Computed values

1. free-standing (101)-cut membrane of rutile-structured GeO$_2$ (P42/mnm) comprising 10 cationic layers, bare: r2SCAN+rVV10 (remark: not checked against measurements) mean nearest-neighbor cation–anion distance in cation layer 1 from the surface (two-face average) 1.815 angstrom, mean nearest-neighbor cation–anion distance in cation layer 2 from the surface (two-face average) 1.885 angstrom, mean nearest-neighbor cation–anion distance in cation layer 3 from the surface (two-face average) 1.888 angstrom, mean nearest-neighbor cation–anion distance in cation layer 4 from the surface (two-face average) 1.887 angstrom, mean nearest-neighbor cation–anion distance in cation layer 5 from the surface (two-face average) 1.887 angstrom